Simulation summary

Rh7Ga8 in Pm-3m / r2SCAN meta-GGA / mass density: 10.00 g cm⁻³ / E_coh: 4.72 eV per atom / density of states at the Fermi energy: 0.279 per eV per atom
Na2HgCl4 in Pbam / r2SCAN+rVV10 / mass density: 3.93 g cm⁻³ / energy above the lowest-energy combination of other phases: 16 meV/atom / E_coh: 2.75 eV per atom
BaPoO3 in Pna2_1, #33 / r2SCAN meta-GGA / mass density: 7.44 g cm⁻³ / energy above the lowest-energy combination of other phases: -44 meV/atom / E_coh: 4.52 eV per atom
cubic Laves phase NdMg2 / r2SCAN meta-GGA / mass density: 3.92 g cm⁻³ / energy above the lowest-energy combination of other phases: 8 meV/atom / density of states at the Fermi energy: 0.94 per eV per atom
Rb2Li3InS4 in Pmc21 / r2SCAN meta-GGA / mass density: 3.14 g cm⁻³ / energy above the lowest-energy combination of other phases: 42 meV/atom / E_coh: 3.39 eV per atom
Ta2CS2 in R3m, #160 / r2SCAN+rVV10 / mass density: 8.83 g cm⁻³ / E_coh: 6.94 eV per atom / density of states at the Fermi energy: 0.25 per eV per atom
terbium lutetium chloride TbLuCl6 in R-3, #148 / r2SCAN+rVV10 / mass density: 4.23 g cm⁻³ / energy above the lowest-energy combination of other phases: 27 meV/atom
Pb2(BO3)Br in P321 / r2SCAN+rVV10 / mass density: 6.46 g cm⁻³ / energy above the lowest-energy combination of other phases: -4 meV/atom / E_coh: 5.01 eV per atom
ZrSi2PoO8 in I-4m2, #119 / r2SCAN meta-GGA / mass density: 5.75 g cm⁻³ / energy above the lowest-energy combination of other phases: 25 meV/atom / E_coh: 6.04 eV per atom
lutetium indium sulfide LuInS2 in R-3m, #166 / r2SCAN+rVV10 / mass density: 6.09 g cm⁻³ / energy above the lowest-energy combination of other phases: 51 meV/atom / E_coh: 4.93 eV per atom
intermetallic EuGa2Al2 in I4/mmm, #139 / r2SCAN meta-GGA / mass density: 5.75 g cm⁻³ / energy above the lowest-energy combination of other phases: -48 meV/atom / E_coh: 3.50 eV per atom / density of states at the Fermi energy: 0.29 per eV per atom
rock-salt CsH in Fm-3m / r2SCAN+rVV10 / mass density: 3.58 g cm⁻³ / energy above the lowest-energy combination of other phases: 6 meV/atom / E_coh: 1.85 eV per atom [measured: density = 3.4 g/cm³ (298 K), cohesive energy = 82 kcal/mol]
Cd(IO3)2 in Cc, #9 / r2SCAN+rVV10 / mass density: 5.99 g cm⁻³ / energy above the lowest-energy combination of other phases: 22 meV/atom / E_coh: 3.00 eV per atom [measured: Cd(IO3)2 (phase not stated): density = 6.43 g/cm³ (298 K)]
potassium lead lanthanum fluoride KPb4LaF12 in C2/m, #12 / r2SCAN meta-GGA / mass density: 6.57 g cm⁻³ / E_coh: 4.52 eV per atom
CaPd3 in P63/mmc / r2SCAN meta-GGA / mass density: 8.62 g cm⁻³ / energy above the lowest-energy combination of other phases: 86 meV/atom / E_coh: 4.08 eV per atom / density of states at the Fermi energy: 0.89 per eV per atom
Nb3NiSi3 in C2/m / r2SCAN meta-GGA / mass density: 6.74 g cm⁻³ / energy above the lowest-energy combination of other phases: 38 meV/atom / E_coh: 6.12 eV per atom / density of states at the Fermi energy: 0.24 per eV per atom